Task: estimate the rev-vdW-DF2 result for the reaction chd* → cyclo[CH2CHCHCHCHCH]* + H* on Ir(111) precovered with 1.9 (MeCp) per nm² (1.61 nm² cell, chd: 1,3-cyclohexadiene) (remark: this method missed its lab check on clean surfaces' barriers; the clean surface's cell may differ in width).
Answer: ΔΔE_TS (covered − clean, each vs. gas phase) 0.56 eV

Q: What does PBEsol on HSE06 geometries give for carbon substituting for oxygen paired with lithium at an interstitial site (C_O–Li_i) in beta-Ga2O3 (C2/m) (charge 0, spin 1/2, on the O site with 4 Ga at a mean 2.01 Å, about C1 symmetry, nucleus: Li with 3 O at 1.78 to 1.89 Å, 1 C at 2.17 Å and 2 Ga at 2.27 to 2.33 Å, part of the defect, 2.17 Å from the atom with the most spin) (remark: this charge is never the stable one)?
A: The ⁷Li isotropic hyperfine coupling constant is -1.11 MHz, the anisotropic ⁷Li hyperfine constant b (A∥ = a + 2b) is 1.63 MHz, the ⁷Li quadrupolar coupling constant C_Q is -0.25 MHz and the integrated spin magnetization in the atom's Voronoi volume is 0.003 electrons.

Task: estimate the r2SCAN-D4/SMD//B3LYP-D4 result for the aqueous GaCl2(H2O)-NHGa(OH)2(H2O) + HF reaction (Ga–N cleavage, GaN cluster model) (plus 3 explicit H2O, etchant conc. 1 M, route beginning with attachment of the incoming group to the metal) (remark: this method missed its lab check; includes the metal's uptake of water; the metal may hold too few waters; forms with a further bridge, which can be much lower, were left out).
Answer: Gibbs energy change ΔG for forming the prereaction complex from the separated reactants at 25 °C -12.7 kJ/mol, first transition-state free energy referenced to the reactants at infinite separation (gallium–fluorine bond formation, 25 °C) 7.6 kJ/mol, Gibbs free energy of the intermediate (bond intact, new non-water ligand on the metal) relative to the separated reactants at 25 °C -21.9 kJ/mol, G(TS2) − G(separated reactants) for the Ga–N bond-breaking step at 25 °C 36.3 kJ/mol and relative Gibbs energy of the post-reaction complex (25 °C, separated reactants as zero) -44.7 kJ/mol

Q: What does RPBE//rev-vdW-DF2 give for the dissociation of adsorbed SiHCl3 into adsorbed SiHCl2 and Cl on the I-covered, Si-terminated TaSi2(10-12) surface (6.5 I nm⁻²) (in-plane cell area 1.53 nm²) (remark: not checked against measurements; the surface itself rearranges; an adsorbed state may be short-lived; the layer rearranges into a higher form than its reference, and a lower one may exist; the search may have missed a lower arrangement of the layer)?
A: The ΔE_rxn (species adsorbed separately) is 2.35 eV.

Task: estimate the r2SCAN+rVV10 result for Zr-substituted perovskite PbTiO3 (1 Zr on Ti sites per 8 formula units) (equilibrium P4mm lattice, pseudocubic axes a, b, c from shortest to longest) (remark: this method missed its lab check; functionals give different forms of the perovskite cell; the cell is polar, so this may be a frozen ferroelectric's response).
Answer: soft TO mode frequency for E ∥ a 82 cm-1, soft phonon frequency for polarization along b 82 cm-1, soft-mode frequency ω_s in the c direction 152 cm-1, soft-mode fraction of the ionic dielectric constant along a 0.61, b-axis soft-mode contribution normalized to the b-axis ionic dielectric constant 0.61 and proportion of the ionic dielectric response along c arising from the soft phonon 0.47

Q: What does LC-ωPBE-D3(BJ)/SMD//B3LYP-D4 give for the aqueous cleavage of the Si-H bond of Si-H on the dimer of a nine-atom cage cut from Si(100) and capped with H (a cluster model of silicon) by HF with H3O⁺ (3 further explicit waters, etchant at 1 mol/L, its parts already together, direct path with no adduct) (remark: this method missed its lab check)?
A: The Gibbs energy change ΔG for forming the prereaction complex from the separated reactants at 25 °C is 25.9 kJ/mol and the transition-state Gibbs energy with respect to the separated reactants at 25 °C (Si-F bond forming, Si-H bond breaking, hydrogen transfer) is 145.4 kJ/mol.

Task: estimate the transition-state theory with Eckart tunneling on r2SCAN-D4//ωB97X-D3(BJ) result for Zr(N(CH3)2)4 + SiH4 → Zr(N(CH3)2)3(SiH3) + HN(CH3)2 (silylation, gas phase) (remark: not checked against measurements).
Answer: log10 rate constant (cm3 molecule-1 s-1, 100 °C, high-P limit) -26.0, log10 rate constant (cm3 molecule-1 s-1, 200 °C, high-P limit) -23.2, log10 rate constant (cm3 molecule-1 s-1, 300 °C, high-P limit) -21.4 and log10 rate constant (cm3 molecule-1 s-1, 400 °C, high-P limit) -20.0

Task: estimate the PBEsol on HSE06 geometries result for silicon substituting for gallium paired with hydrogen at an interstitial site (Si_Ga–H_i) in zinc blende GaAs (F-43m) (charge +1, spin 1/2, about C3v symmetry, nucleus: Ga with 4 As at 2.44 to 2.46 Å, 6.8 Å from the atom with the most spin, mean of 3 alike) (remark: this charge is never the stable one; the isotropic part lacks core polarization).
Answer: A_iso(⁶⁹Ga) 30.9 MHz and dipolar hyperfine coupling T(⁶⁹Ga) (A∥ = A_iso + 2T) 1.62 MHz

Task: estimate the G0W0@ωB97X-D3(BJ)//ωB97X-D3(BJ) result for gaseous SnH3(OiPr) (name: trihydrido(isopropoxo)tin) (remark: not checked against measurements).
Answer: binding energy of the occupied level numbered 14 from the HOMO, degenerate sets counted once 24.3 eV and binding energy of the occupied level numbered 15 from the HOMO, degenerate sets counted once 29.9 eV

Task: estimate the r2SCAN result for a free-standing [110] nanowire (d = 2.05 nm) of Au (Fm-3m) (55-atom repeat unit) (remark: not checked against measurements).
Answer: energy ΔE above the bulk crystalline phase (T = 0 K) 0.209 eV per atom and surface excess energy based on nominal area at 0 K 0.98 J/m2

Task: estimate the PBEsol on rescaled r2SCAN geometries result for one F atom captured by the N monovacancy in Ta4N5 (I4/m) (lowest in energy of the symmetry-distinct N sites) (remark: not checked against measurements; includes the vacancy's move to another kind of site).
Answer: base-10 logarithm of the number of vacancies per host atom needed to bind half of the fluorine atoms at 100 °C -44.1, base-10 logarithm of the number of vacancies per host atom needed to bind half of the fluorine atoms at 400 °C -24.4 and base-10 logarithm of the number of vacancies per host atom needed to bind half of the fluorine atoms at 800 °C -15.2

Task: estimate the r2SCAN + transition-state theory with a kT/h prefactor result for a near-interfacial In DB backed by one O and two As in the Al2O3/InAs(001) heterostructure (In-terminated substrate) (0.7 Å into the InAs from interface 2, the lower cation-terminated (001) face of InAs against Al2O3, total charge +1, reaction: In-H → bare In + H in a nearby bond) (remark: one path at one site in one model; may include a change elsewhere in the stack; not checked against measurements).
Answer: log10(k_reverse [s⁻¹]) at 125 °C, incl. ZPE -0.2 and log10(k_reverse [s⁻¹]) at 400 °C, incl. ZPE 5.4